DFT results

Within PBEsol, Cu self-diffusion along the Σ9 (114)[1-10] symmetric tilt grain boundary in fcc Cu (remark: the same calculation in r2SCAN missed its lab check) is found to have a Cu monovacancy formation energy of 0.97 eV and a self-interstitial formation energy in Cu of 1.82 eV.